Calculated properties

Na2BiPaO6 (R3)
functional: r2SCAN
conduction-band effective mass parallel to the ab plane: 1.3 m_0
c-axis electron effective mass: 0.94 m_0

Na3Co3MnO8 (R-3m, No. 166)
functional: r2SCAN+U
conduction-band effective mass parallel to the ab plane: 1.4 m_0
c-axis electron effective mass: 2.8 m_0